First-principles data

According to Boltzmann equation in r²SCAN+U, delafossite CuAlO2 (R-3m) (temperature: 300) has a mean fractional linewidth ⟨Γ/ω⟩ at T = 300 K from the r2SCAN+U phonon Boltzmann equation of 1.87 % and a proportion of κ$_{lat}$ due to intermode phonon tunnelling at 300 K (Boltzmann transport, r²SCAN+U) of 0.28 %. According to r2SCAN meta-GGA, HfTaN2 (R-3m) has a formation enthalpy of -1.4 eV per atom.